Calculated properties

compound; symmetry; system; functional; remark; result
orthorhombic Hf3Ga3Al4Tl2; F222, #22; -; LDA; -; average DOS within approximately ±0.4 eV of the Fermi level 0.296 states/eV per atom
tetragonal ordered Sn0.25Ge0.75; I-42d, #122; (110) facet, 10.4 Å film, hydrogen-capped; HSE06; -; computed E_gap 1.2 eV
Pb3Sn2SeTe4; Imm2; (100) surface, 4.5 Å film; HSE06; -; valence band maximum below the vacuum level 4.8 eV
BaPd2GeAs; I4/mmm; neutral Ge-on-As antisite, 30-atom cell; r2SCAN; -; average DOS within approximately ±0.4 eV of the Fermi level 0.432 states/eV per atom
monoclinic Mg6InGa5; C2/m, #12; neutral interstitial gallium, 24-atom cell, from the pure elements; optB86b-vdW; doubtful: it includes the strain energy of another functional's geometry; ΔE_f 1.0 eV
hexagonal Ti4GaSn; P-6m2, #187; (11-20) facet, 6.9 Å film; r2SCAN; -; average DOS within approximately ±0.2 eV of the Fermi level 1.048 states/eV per atom
cubic Sc3GaO; Pm-3m, #221; -; r2SCAN+D3(BJ); -; average DOS within approximately ±0.4 eV of the Fermi level 0.629 states/eV per atom
GaAlAsSb; R3m; neutral Sb interstitial, 32-atom cell, from the pure elements; r2SCAN+D3(BJ); doubtful; ΔE_f 3.5 eV